Simulation summary

1. ZrSnS$_2$Se$_2$ [Cm], neutral sulfur antisite on the tin site ($\mathrm{S_{Sn}}$), 24-atom supercell, elemental reference states: r2SCAN meta-GGA defect formation energy 2.6 eV
2. Nb3MoCN2 [Immm], (100) surface, 4.4 Å film: HSE06 hybrid DFT (remark: doubtful) density of states within about 0.2 eV of the Fermi energy 0.282 states/eV per atom
3. In$_4$Ga$_2$AlP$_7$ [R3m], neutral phosphorus vacancy ($\mathrm{V_{P}}$) (site 3 of 7), supercell of 42 atoms: r2SCAN meta-GGA mean outward relaxation of the nearest neighbours around the defect -0.234 Å, displacement d$_{max}$ of the most displaced host atom 0.383 Å
4. RhZn, film with its surfaces parallel to the (110) planes, ≈10-Å-thick layer: DFT-LDA calculated bandgap energy 0.0 eV
5. BSe [P$\bar{3}$m1], free-standing 2D crystal, 1-layer-thick film: DFT-LDA cleavage energy E$_{cl}$ 0.1 J m⁻²
6. AcZnAsO [P4/nmm], (100) surface, 8.3 Å film: HSE06 hybrid DFT E$_{surf}$ 0.8 J m⁻²
7. Ba$_3$CaRu$_2$O$_8$Cl [P1], long dopant–dopant distance: r2SCAN meta-GGA d$_{min}$(Cl–Cl) 5.196 Å
8. MnRuSe$_2$ [P$\bar{4}$m2], free-standing 2D crystal, 3-layer stack: rVV10 density of states within about 0.2 eV of the Fermi energy 0.555 states/eV per atom, spin polarisation of the electronic states near the Fermi level -5.54 %, highest spin magnetic moment among all atomic sites 2.640 μ_B
9. MgAuInTe$_3$ [P1]: r²SCAN+D4 calculated bandgap energy 0.3 eV
10. VFePt2 [P4/mmm], neutral V-on-Fe antisite, 32-atom cell, from the pure elements: r2SCAN meta-GGA (remark: doubtful) defect formation energy -0.4 eV
11. La$_2$NiCuGe$_2$ [P$\bar{6}$m2], (11$\bar{2}$0) facet, 4.2 Å slab: r²SCAN+rVV10 workfunction 3.8 eV
12. In5AlP3Sb3 [Cm], neutral P vacancy (site 2 of 3), 36-atom cell: HSE06 hybrid DFT calculated maximum bandgap in the neighbourhood of the Fermi energy 0.347 eV, calculated E$_{LUMO}$ − E$_{HOMO}$ 0.000 eV
13. Gd$_3$InO$_6$ [Cmc2$_1$], neutral indium antisite on the gadolinium site ($\mathrm{In_{Gd}}$) (site 1 of 2), 40-atom supercell, elemental reference states: DFT (PBEsol) defect formation energy 5.7 eV
14. Pd$_3$Cu$_2$In [C2/m]: r2SCAN meta-GGA density of states within about 0.4 eV of the Fermi energy 0.280 states/eV per atom
15. CaTi$_2$In$_4$ [I4/mmm]: HSE06 hybrid DFT density of states within about 0.4 eV of the Fermi energy 0.601 states/eV per atom, G$_H$ 42.32 GPa, Young's modulus E in the Hill approximation 106.9 GPa, single-crystal elastic constant C11 118.0 GPa, single-crystal elastic constant C12 63.20 GPa, single-crystal elastic constant C13 45.92 GPa
16. PdAu$_2$Sn$_2$ [C2/c], (001) facet, 6.6 Å slab: r2SCAN meta-GGA (remark: doubtful) density of states within about 0.2 eV of the Fermi energy 0.357 states/eV per atom
17. FeCu$_2$Al$_4$ [I4/mmm], substitutional cobalt on the copper site ($\mathrm{Co_{Cu}}$), 25% Co doping: DFT-LDA density of states within about 0.4 eV of the Fermi energy 0.594 states/eV per atom, total spin magnetic moment of the cell 0.000 μ_B, highest spin magnetic moment among all atomic sites 0.000 μ_B, spin polarisation of the electronic states near the Fermi level -3.97 %
18. Ag$_3$Cu$_3$Pt [Cmcm]: MACE-MPA-0 (machine-learned potential) atomic volume 15 Å³/atom
19. Nb$_2$RhAl$_3$ [P6$_3$/mmc]: DFT (PBEsol) density of states within about 0.4 eV of the Fermi energy 0.571 states/eV per atom
20. Co$_2$Pt$_2$Cu$_5$ [Imm2]: EAM (force field) aggregate shear-wave velocity V$_S$ 2.054 km s⁻¹, Debye temperature from elastic wave velocities 302.2 K
21. LiCNS [Pnma], (010) facet, 9.1 Å slab: N12-SX valence band maximum below the vacuum level 6.8 eV
22. Hf$_8$Al$_3$GaS$_2$ [P1]: r2SCAN meta-GGA ⟨d$_{NN}$⟩ for Al 2.515 Å
23. NaLiPb2S3 [Cm]: DFT (PBEsol) atomic volume 26 Å³/atom
24. Hg$_3$Zn$_4$Te$_7$ [Cm], substitutional silver on the zinc site ($\mathrm{Ag_{Zn}}$) (site 1 of 4), substitution level 1/12: r2SCAN meta-GGA calculated maximum bandgap in the neighbourhood of the Fermi energy 0.381 eV, calculated E$_{LUMO}$ − E$_{HOMO}$ 0.000 eV
25. SrScAs [P4/nmm], (101) surface, 11.6 Å film: r2SCAN meta-GGA E$_{surf}$ 0.7 J m⁻²
26. RhNi3Al4 [P4/mmm], Cu substituting for Ni (site 1 of 2), 1 in 12: optB88-vdW (remark: doubtful: it includes the strain energy of another functional's geometry) substitution energy 0.9 eV
27. In5GaP4Sb2 [Pm], Sn substituting for In (site 1 of 5), 1 in 10: HSE06 hybrid DFT calculated E$_{LUMO}$ − E$_{HOMO}$ 0.000 eV
28. HfNi$_6$Sb [P4/mmm], substitutional tantalum on the hafnium site ($\mathrm{Ta_{Hf}}$), substitution level 1/4: r2SCAN meta-GGA density of states within about 0.4 eV of the Fermi energy 0.557 states/eV per atom
29. Pb2TaRuO6 [R-3], (11-20) surface, 8.5 Å film: HSE06 hybrid DFT valence band maximum below the vacuum level 5.7 eV
30. Ga$_4$TeSe$_3$ [P2$_1$/m], neutral gallium self-interstitial ($\mathrm{Ga_{i}}$), 32-atom supercell, elemental reference states: r²SCAN+rVV10 (remark: doubtful: it includes the strain energy of another functional's geometry) defect formation energy 1.8 eV
31. Pt$_3$Se$_4$Te$_2$ [Cm], free-standing 2D crystal, 1-layer-thick film: r²SCAN+D3(BJ) ⟨d$_{NN}$⟩ 2.547 Å, vertical height h between the lowest and highest atoms 2.882 Å, a 3.780 Å, unit-cell parameter b 19.63 Å
32. La$_2$Pt$_3$NiIn$_2$ [P3m1]: r2SCAN meta-GGA formation energy per atom -0.9 eV per atom